Simulation summary

| Formula | System | Functional | Remark | Core-level Ga 2p binding-energy shift (relative to its element's mean in the defect-free film) [eV] |
|---|---|---|---|---|
| a-Ga2O3 | Ga atom (neighbours O at 1.85, 1.85 and 1.95 Å; H at 1.59 Å; nearest metal Ga at 3.09 Å; 1.59 Å from the defect) at an O vacancy holding two H (charge 0; as two H on metals; the missing O was bonded to 3 Ga; nearest metals Ga at 1.9 Å, Ga at 2.2 Å, Ga at 2.6 Å, Ga at 2.7 Å and Ga at 2.9 Å) | HSE06 ΔSCF on r²SCAN geometries | not checked against measurements; a learned potential made the glass | -0.29 |
| a-GaZnO (Ga:Zn = 5:1) | Ga atom (with a share of the trapped electrons; neighbours O at 1.86, 1.91 and 1.92 Å; nearest metal Ga at 2.49 Å; 1.53 Å from the defect) at an O vacancy (charge 0; the missing O was bonded to 3 Ga; nearest metals Ga at 1.5 Å, Ga at 1.5 Å, Ga at 2.4 Å, Ga at 2.9 Å and Ga at 3.3 Å) | HSE06 ΔSCF on r²SCAN geometries | not checked against measurements; a learned potential made the glass | -1.01 |
| a-InGaO (In:Ga = 1:2) | Ga atom (neighbours O at 1.84, 1.90 and 1.94 Å; H at 1.53 Å; nearest metal Ga at 3.02 Å; 1.53 Å from the defect) at an O vacancy holding one H (charge -1; as H on metal; the missing O was bonded to 3 Ga; nearest metals Ga at 1.6 Å, In at 2.2 Å, Ga at 2.3 Å, Ga at 2.9 Å and Ga at 3.4 Å) | HSE06 ΔSCF on r²SCAN geometries | not checked against measurements; a learned potential made the glass; metals trap two of the electrons, and in HSE06 such forms are almost never as stable as charge +1; without the cell's charged background, about 0.2 eV higher per unit of positive charge | -0.37 |